DFT results

Al$_{2}$TeSe (R3m) by PBE+D3(BJ)+SOC => hole mass (harmonic mean over directions) 0.322 m_e
SnGeSi$_{14}$ (P-42m) by DFT (LDA) (remark: doubtful: the gap is so narrow that the bands may be inverted) => hole mass (harmonic mean over directions) 0.219 m_e
Hf$_{3}$SnO$_{8}$ (P-4m2) by DFT-r2SCAN (remark: doubtful) => hole mass (harmonic mean over directions) 1.796 m_e
MgSnZn$_{2}$O$_{4}$ (P-42m), uniaxial [001] strain of +1.6% by DFT-PBE (remark: doubtful) => hole mass (harmonic mean over directions) 1.704 m_e
AuSi$_{2}$N$_{3}$ (Cmc2$_{1}$) by DFT-r2SCAN (remark: doubtful) => hole mass (harmonic mean over directions) 1.516 m_e
AlGaSnO$_{5}$ (P2/m) by DFT-PBE => hole mass (harmonic mean over directions) 3.849 m_e
Ge$_{2}$O$_{3}$ (Cmcm) by rev-vdW-DF2 => hole mass (harmonic mean over directions) 1.701 m_e, shear modulus (Hill average) 50.40 GPa, Young's modulus (Hill average) 119.1 GPa, Poisson's ratio (Hill average) 0.182
InGaAlP$_{3}$ (Imm2) by PBE+D3(BJ) => hole mass (harmonic mean over directions) 0.228 m_e